* BaEuIrZn₆ (P3m1, No. 156): BEEF-vdW average DOS within approximately ±0.2 eV of the Fermi level 0.583 states/eV per atom, DOS spin polarization near EF 17.86 %, largest atomic spin magnetic moment 6.583 μB
* ordered Cu₃Si₀.₅Ge₀.₅ (Pmm2, No. 25), under uniaxial strain of -2% in the [100] direction: optB88-vdW average DOS within approximately ±0.2 eV of the Fermi level 0.268 states/eV per atom
* Ni2AuAgSn4 (P2/m): HSE06 average DOS within approximately ±0.2 eV of the Fermi level 0.303 states/eV per atom
* Fe₃Ir (P6₃/mmc, No. 194), +3% (0001) biaxial strain, out-of-plane dimension fixed: PBEsol average DOS within approximately ±0.2 eV of the Fermi level 1.324 states/eV per atom, strain energy 45.06 meV per atom, average in-plane normal stress (+ tensile, − compressive) 20.50 GPa
* InMnVCl₆ (P312, No. 149): r2SCAN average DOS within approximately ±0.2 eV of the Fermi level 0.392 states/eV per atom, DOS spin polarization near EF 98.28 %, largest atomic spin magnetic moment 4.476 μB
* TaSn2SSe5 (P3m1), -1.5% biaxial strain in the (0001) plane: r2SCAN+D3(BJ) average DOS within approximately ±0.2 eV of the Fermi level 0.251 states/eV per atom, strain energy 5.463 meV per atom, average in-plane normal stress (+ tensile, − compressive) -2.441 GPa
* TiNi5Cu2 (I4/mmm), +0.8% biaxial strain in the (001) plane: HSE12 average DOS within approximately ±0.2 eV of the Fermi level 0.184 states/eV per atom, strain energy 0.629 meV per atom, average in-plane normal stress (+ tensile, − compressive) 1.100 GPa
* La₂Li₃AlSn₄ (P4̄m2, No. 115): LDA average DOS within approximately ±0.2 eV of the Fermi level 0.135 states/eV per atom
* SrZn₂YTe₄ (P2/m, No. 10): r2SCAN+SOC average DOS within approximately ±0.2 eV of the Fermi level 0.455 states/eV per atom
* MoWIr₄Ga₂ (P4/mmm, No. 123): LAK average DOS within approximately ±0.2 eV of the Fermi level 0.317 states/eV per atom
* Sc₅Ag₄Al (P4/mmm, No. 123), under biaxial strain of -0.75% in the (100) plane: LDA average DOS within approximately ±0.2 eV of the Fermi level 0.788 states/eV per atom, strain energy 0.570 meV per atom, average in-plane normal stress (+ tensile, − compressive) -0.652 GPa
* MnFeZrGe2 (I-4m2), +3% biaxial strain in the (110) plane: r2SCAN average DOS within approximately ±0.2 eV of the Fermi level 0.472 states/eV per atom, DOS spin polarization near EF 11.62 %, largest atomic spin magnetic moment 3.155 μB
* MoRu₄Al₃ (P4/mmm, No. 123): HISS average DOS within approximately ±0.2 eV of the Fermi level 0.213 states/eV per atom, Hill shear modulus 149.4 GPa, VRH Young's modulus 377.8 GPa, stiffness matrix element C11 471.2 GPa, stiffness matrix element C12 173.7 GPa, stiffness matrix element C13 158.0 GPa
* AlB₄Sb₃As₂ (R3m, No. 160), under uniaxial strain of +0.75% in the [112̄0] direction: r2SCAN (remark: doubtful: the cells may differ in a second way, such as a distortion that only some of them made, so their differences needn't come from the stated change) average DOS within approximately ±0.2 eV of the Fermi level 0.228 states/eV per atom
* AuCu₂Li (I4̄m2, No. 119): BEEF-vdW average DOS within approximately ±0.2 eV of the Fermi level 0.290 states/eV per atom, average vF 9.474 10⁵ m/s
* Cd₃HgS₃Se (P4/mmm, No. 123): PBEsol average DOS within approximately ±0.2 eV of the Fermi level 0.165 states/eV per atom
* Cr₇Ge (Pm3̄, No. 200), under biaxial strain of -2% in the (111) plane: r2SCAN average DOS within approximately ±0.2 eV of the Fermi level 0.765 states/eV per atom, strain energy 11.08 meV per atom, average in-plane normal stress (+ tensile, − compressive) -7.743 GPa
* Nb₂SB MAX phase: PBEsol average DOS within approximately ±0.2 eV of the Fermi level 0.342 states/eV per atom
* LaIr₂Sn₂ (I4/mmm, No. 139), using the LaIr₂Ga₂ cell parameters: SCAN average DOS within approximately ±0.2 eV of the Fermi level 0.481 states/eV per atom
* Ge₂SiC₂ (C2/m, No. 12): r2SCAN average DOS within approximately ±0.2 eV of the Fermi level 0.226 states/eV per atom
* Y₂MnCu₄As₃ (P4̄m2, No. 115): r2SCAN average DOS within approximately ±0.2 eV of the Fermi level 0.373 states/eV per atom, DOS spin polarization near EF -36.23 %, largest atomic spin magnetic moment 3.947 μB
* AuSnBi (Cm, No. 8): OFR2 average DOS within approximately ±0.2 eV of the Fermi level 0.340 states/eV per atom, average vF 7.331 10⁵ m/s
* MnFe₂Pt₂Ni (P4/mmm, No. 123): PBEsol (remark: not the ground state) average DOS within approximately ±0.2 eV of the Fermi level 0.897 states/eV per atom, DOS spin polarization near EF -35.30 %, largest atomic spin magnetic moment 3.393 μB
* WCuAl (Imma, No. 74): LDA average DOS within approximately ±0.2 eV of the Fermi level 0.343 states/eV per atom